DFT results

With r²SCAN, we obtain for Pb3O4(010) (Pbam) (outermost layer Pb (out of PbO), subsurface O (out of PbO) and O) a surface energy γ of 0.44 J/m2.
With r²SCAN, we obtain for TmNiGa(101) (Pnma) (outermost layer TmNi, subsurface Tm) a surface energy γ of 1.28 J/m2.
Calculations on La3Y2ScTe6(001) (C2/m) (outermost layer half a plane of Sc, subsurface Te) with r²SCAN+rVV10 yield a surface energy γ of 0.92 J/m2.
Calculations on arsenopyrite FeAsS(100) (outermost layer S, subsurface Fe) with r²SCAN yield a surface energy γ of 1.28 J/m2.
With r²SCAN, we obtain for the (010) surface of Y2(CN2)3 (C2/m) (ending in Y2(CN2)3 over Y2(CN2)3) a surface energy γ of 0.83 J/m2.
Calculations on Ca4HfN4(2-21) (P-1) (outermost layer CaN (out of Ca4HfN4), subsurface Ca3HfN3 (out of Ca4HfN4) and Ca4HfN4) with r²SCAN yield a surface energy γ of 1.55 J/m2.
Calculations on VF5(001) (Pnma) (outermost layer half a plane of F, subsurface F) with r²SCAN+rVV10 yield a surface energy γ of 0.12 J/m2.
Calculations on the (110) surface of ScCo3C (Pm-3m) (ending in half a plane of Co over ScCoC) with r²SCAN yield a surface energy γ of 2.51 J/m2.